DFT results

PBE predicts that oxygen incorporated on the nitrogen sublattice (site 2 of 6) in GaAl5N6 in Cm, no. 8 (1/18 substitution) has a substitution energy of -0.4 eV.
PBE+D3(BJ) gives a freestanding sheet of Cd2AsI in P3m1, no. 156 (2 monolayers) (remark: doubtful) a work function of 4.0 eV.
PBE+D3(BJ) predicts that the (11-20) face of wurtzite SnC (H-terminated 7.1 Å slab) has a calculated smallest direct gap of 2.754 eV.
AM05 gives a (110) film of InP (about 10 Å thick) an ionization energy of 5.1 eV.
HSE06@PBE gives nitrogen incorporated on the oxygen sublattice (next to 3 Mg and 1 Zn) in MgZnO2 in P3m1, no. 156 (1/18 substitution) a calculated gap between filled and empty levels of 1.607 eV, a net spin moment of the cell of 1 μB and a largest spin moment on one atom of 0.210 μB.
rev-vdW-DF2 gives a sheet of orthorhombic PdS2 in Pbca (2 layers) a cleavage energy of 0.4 J/m2.
PBEsol predicts that the (100) face of In2Ga3PAs4 in I-4m2, no. 119 (4.1 Å thick film) has a surface energy of 0.5 J/m2.
PBE predicts that arsenic incorporated on the germanium sublattice (next to 3 Co and 6 Mo) in MoCoGe in P31m, no. 157 (1/9 substitution) has a substitution energy of -0.2 eV.
LDA predicts that a neutral nitrogen-site vacancy (next to 6 In) in YAl2In2N5 in R3m, no. 160 (40-site supercell, all Δμ = 0 relative to the elemental phases) has a defect formation energy of 2.0 eV.
optB88-vdW predicts that a freestanding sheet of ZrSnN2Cl2 in C2/m, no. 12 (2 monolayers) has an electron affinity of 6.2 eV.
PBEsol gives the (11-20) face of MgSiN2 in P3m1, no. 156 (7.7 Å thick film) a mean distance to the nearest neighbour of 1.771 Å, a distance between the film's outermost nuclei of 6.781 Å and a shortest distance between two atoms of 1.632 Å.
optB88-vdW gives TaNb2CN2 in Imm2 (under +1.5% of biaxial strain in the (001) plane (on the ordered crystal's own axes)) a density of states within about 0.4 eV of the Fermi level of 0.369 states/eV per atom.